Task: estimate the r²SCAN result for PdZn11 in P6_3/mmc, No. 194.
Answer: volume per atom 14 Å³ per atom

Task: estimate the r²SCAN result for Ti2NbAl2 in C2/m, No. 12.
Answer: volume per atom 16 Å³ per atom

Task: estimate the r²SCAN result for Cu2HfO3 in C2/c, No. 15.
Answer: volume per atom 13 Å³ per atom

Q: What does r²SCAN give for TiMo6Mn in R-3m, No. 166?
A: The volume per atom is 15 Å³ per atom.

Task: estimate the r²SCAN+rVV10 result for diyttrium tritelluride (Y2Te3) in Immm, No. 71 (without spin polarization).
Answer: volume per atom 35 Å³ per atom

Q: What does r²SCAN give for ZnAl2Si2 in Pmma, No. 51?
A: The volume per atom is 17 Å³ per atom.

Q: What does r²SCAN give for Cu3Al20Sb21 in P3, No. 143?
A: The volume per atom is 28 Å³ per atom.

Q: What does r²SCAN give for Ag3CdFe3F14 in R-3m, No. 166?
A: The volume per atom is 15 Å³ per atom.

Q: What does r²SCAN give for YCoGa in Pnma, No. 62?
A: The volume per atom is 18 Å³ per atom.

Q: What does r²SCAN+U give for vanadium(III) oxyfluoride (VOF) in Cmmm, No. 65?
A: The volume per atom is 11 Å³ per atom.

Task: estimate the r²SCAN+rVV10 result for Au4S in Pm, No. 6.
Answer: volume per atom 20 Å³ per atom

Task: estimate the r²SCAN result for V2AuGe in P1.
Answer: volume per atom 15 Å³ per atom